DFT results

* Al2Sc in Fd-3m, antisite disorder, long-range order parameter 0.76, where 1 is ordered and 0 random: DFT (PBEsol) closest Sc···Sc contact 2.68 Å, d_min(Sc–Al) 2.68 Å, closest Al···Al contact 2.49 Å
* scandium monosilicide (ScSi) in Cmcm, silicon atoms randomly occupying scandium lattice sites, 6.2 per 100 lattice sites, or 12% of the Sc sites: DFT (PBEsol) (remark: many defects may have changed form on relaxing) closest Sc···Sc contact 3.21 Å, d_min(Sc–Si) 2.64 Å, closest Si···Si contact 2.29 Å
* scandium trialuminide (Al3Sc) in Pm-3m, aluminum atoms randomly occupying scandium lattice sites, 5.8 per 100 lattice sites, or 23% of the Sc sites: DFT (PBEsol) closest Sc···Sc contact 3.98 Å, d_min(Sc–Al) 2.83 Å, closest Al···Al contact 2.80 Å